{"formula": "bare Ti(0001)", "case": "etch step NF3(g) → 3 F (each on 3 Ti) + N (on 3 Ti) (NF3 breaking its N-F bond), 1.19 nm² cell", "xc": "r2SCAN+rVV10", "remark": "not checked against measurements; r2SCAN+rVV10's magnetism here may be an artefact", "activation barrier (from the adsorbed state) [eV]": 0.04, "transition-state energy (relative to the separated reactants) [eV]": -0.25, "reverse barrier [eV]": 17.57, "overall barrier (largest rise from any state to a later one) [eV]": 0.04}
{"formula": "H-covered AlN(000-1) surface", "case": "reaction Ga(C2H5)3(g) + H* → Ga(C2H5)2* + C2H6(g) (exchange with a surface group; the molecule's C atom bonds to the surface group's H atom, and the rest of the molecule stays on the surface) at a surface N atom, H coverage of 3/4 monolayer, surface supercell of 1.00 nm²", "xc": "rev-vdW-DF2//r2SCAN+rVV10", "remark": "not checked against measurements", "activation barrier (from the adsorbed state) [eV]": 1.13, "transition-state energy (relative to the separated reactants) [eV]": -0.43, "reverse barrier (from the adsorbed products) [eV]": 0.90}
{"formula": "otherwise H-covered Si(001)-2×1 with rebonded SB steps", "case": "reaction GeH4(g) → GeH3* + H* (dissociative adsorption) at two neighbouring rebonded atoms at a step's foot (bare Si and bare Si), 4.73 nm² cell", "xc": "rev-vdW-DF2//r2SCAN+rVV10", "remark": "r2SCAN+rVV10 missed its lab check on barriers", "activation barrier (from the adsorbed state) [eV]": 0.09, "transition-state energy (relative to the separated reactants) [eV]": -0.28, "overall barrier (largest rise from any state to a later one) [eV]": 0.09}
{"formula": "amorphous Ta₂O₅ with 4.7 OH per 100 Å² of surface", "case": "reaction Mo(NMe2)4 → Mo(NMe2)3* + NMe2* (with one of the surface's OH2 pulled off it and onto the Mo in the product's settled form; Mo(NMe2)4 = tetrakis(dimethylamido)molybdenum), 1.27 nm² supercell", "xc": "r2SCAN+rVV10", "remark": "this method missed its lab check on barriers; from a constrained structure, not a true saddle; one patch of a glass that a learned potential made; the slab has a lower form", "activation barrier (from the adsorbed state) [eV]": 0.22, "transition-state energy (relative to the separated reactants) [eV]": -1.61}
{"formula": "H-covered GaN(0001) surface", "case": "reaction H* + H* → H2(g) (recombinative desorption) at two neighbouring top atoms (Ga-H and Ga-H), H coverage of 3/4 monolayer, surface supercell of 1.05 nm²", "xc": "RPBE//r2SCAN+rVV10", "remark": "r2SCAN+rVV10 missed its lab check on barriers", "activation barrier [eV]": 2.34, "reverse barrier (from the adsorbed products) [eV]": 0.30}
{"formula": "methylated amorphous SiO₂ with 2.8 Si-CH₃/nm² and 1.4 OH/nm² (model of SiOCH)", "case": "reaction ethanedithiol → C2H5S2* + H* (by S-H scission, opening one of the surface's Si-O bonds; ethanedithiol = 1,2-ethanedithiol), 1.45 nm² supercell", "xc": "optB88-vdW//r2SCAN+rVV10", "remark": "r2SCAN+rVV10 missed its lab check on barriers; one patch of a glass that a learned potential made; the slab may have a lower form", "activation barrier (from the adsorbed state) [eV]": 1.47, "transition-state energy (relative to the separated reactants) [eV]": 0.48}
{"formula": "amorphous Al2O3 with 7.2 OH per nm²", "case": "reaction OH* + iPrOH → OiPr* + H2O (iPrOH = isopropanol), 1.11 nm² cell", "xc": "r2SCAN+rVV10", "remark": "this method missed its lab check on barriers; one patch of a glass that a learned potential made; the slab has a lower form", "activation barrier (from the adsorbed state) [eV]": 1.00, "transition-state energy (relative to the separated reactants) [eV]": -0.24}
{"formula": "a-Si₃N₄ with 4.3 NH₂/nm² and 4.3 NH/nm²", "case": "reaction N-H* + Si3H8 → N-SiH(SiH3)2* + H2, 1.16 nm² supercell", "xc": "optB88-vdW//r2SCAN+rVV10", "remark": "r2SCAN+rVV10 missed its lab check on barriers; a higher saddle may lie on the way; a lower path may exist; its edge-sharing tetrahedra may be unusually reactive; one patch of a glass that a learned potential made; the slab has a lower form", "activation barrier (from the adsorbed state) [eV]": 1.50, "transition-state energy (relative to the separated reactants) [eV]": 0.80}
{"formula": "amorphous TiO₂ with 4.1 OH per 100 Å² of surface", "case": "reaction C3H9Si* + H2O → C3H10OSi + H* at a full inhibitor layer of (dimethylamino)trimethylsilane (bound by SiMe3(NMe2) + H* → SiC3H9* + C2H7N; 3.4 per nm²), 1.46 nm² supercell", "xc": "r2SCAN+rVV10", "remark": "this method missed its lab check on layers' densities and losses; one patch of a glass that a learned potential made", "activation barrier (from the adsorbed state) [eV]": 1.27, "transition-state energy (relative to the separated reactants) [eV]": 0.80, "reaction energy (from the separated reactants to the adsorbed products) [eV]": -0.39, "reaction energy (from the separated reactants to the separated products) [eV]": 0.58, "desorption energy of the gaseous product [eV]": 0.97}
{"formula": "bare TiN(100) slab", "case": "reaction SiH3(nBu) → SiH2(nBu)* + H* (SiH3(nBu) = butylsilane), 1.16 nm² supercell", "xc": "rev-vdW-DF2//r2SCAN+rVV10", "remark": "r2SCAN+rVV10 missed its lab check on barriers", "activation barrier (from the adsorbed state) [eV]": 1.02, "transition-state energy (relative to the separated reactants) [eV]": 0.10}
{"formula": "clean Ge(001)-(2×1) with a top layer of Si", "case": "reaction GeH4(g) → GeH3* + H* (dissociative adsorption) at the two atoms of one dimer (bare Si and bare Si), 2.56 nm² surface cell", "xc": "r2SCAN+rVV10", "remark": "this method missed its lab check on barriers", "activation barrier (from the adsorbed state) [eV]": 0.31, "transition-state energy (relative to the separated reactants) [eV]": -0.15, "reverse barrier [eV]": 2.27, "overall barrier (largest rise from any state to a later one) [eV]": 0.31}
{"formula": "fluorine-terminated 4H-SiC(0001) with one Si-F bond per top-layer Si atom", "case": "etch step (*C)3SiF + H(g) → (*C)2SiHF + *C• (H• breaking the Si-C back bond, from the Si side), 0.98 nm² surface cell", "xc": "RPBE//r2SCAN+rVV10", "remark": "r2SCAN+rVV10 missed its lab check on barriers; a higher saddle may lie on the way; a lower path may exist; on the hexagonally stacked one of this polytype's two terraces; semilocal DFT tends to lower or remove radicals' barriers", "activation barrier (from the adsorbed state) [eV]": 1.15, "transition-state energy (relative to the separated reactants) [eV]": 1.18, "reverse barrier [eV]": 0.03, "overall barrier (largest rise from any state to a later one) [eV]": 1.18}
{"formula": "amorphous HfO₂ with 6.7 OH per 100 Å² of surface", "case": "reaction O-H* + PCl3 → O-PCl2* + HCl, 1.19 nm² supercell", "xc": "ωB97M-V//r2SCAN+rVV10", "remark": "r2SCAN+rVV10 missed its lab check on barriers; one patch of a glass that a learned potential made; other bonds change too", "activation barrier (from the adsorbed state) [eV]": 0.72, "transition-state energy (relative to the separated reactants) [eV]": -0.15}
{"formula": "bare copper(111)", "case": "reaction MoO2Cl2 → MoO2Cl* + Cl*, 0.88 nm² supercell", "xc": "optB88-vdW//r2SCAN+rVV10", "remark": "r2SCAN+rVV10 missed its lab check on barriers", "activation barrier (from the adsorbed state) [eV]": 0.13, "transition-state energy (relative to the separated reactants) [eV]": -0.80}
{"formula": "GaAs(110), with one OH on each top Ga and one H on each top As", "case": "etch step *Ga + *AsH + HF(g) + HF(g) → *Ga-F + *AsH-H + HF(g) (HF splitting its H-F bond over Ga and AsH, with a second HF as the proton's relay), 1.35 nm² surface cell", "xc": "ωB97M-V//r2SCAN+rVV10", "remark": "not checked against measurements; the surface is metastable, as it has a lower form", "activation barrier (from the adsorbed state) [eV]": 2.55, "transition-state energy (relative to the separated reactants) [eV]": 0.89, "reverse barrier (from an intermediate) [eV]": 1.06}
{"formula": "amorphous Si₂N₂O functionalized with NH₂ at 1.7/nm², OH at 3.4/nm² and NH at 3.4/nm²", "case": "reaction N-H* + Ru(tmm)(CO)3 → N-Ru(CO)3(tmm·H)* (Ru(tmm)(CO)3 = tricarbonyl(trimethylenemethane)ruthenium), 1.18 nm² supercell", "xc": "r2SCAN+rVV10", "remark": "this method missed its lab check on barriers; a lower path may exist; its edge-sharing tetrahedra may be unusually reactive; one patch of a glass that a learned potential made; the slab has a lower form", "activation barrier (from the adsorbed state) [eV]": 1.47, "transition-state energy (relative to the separated reactants) [eV]": 0.73}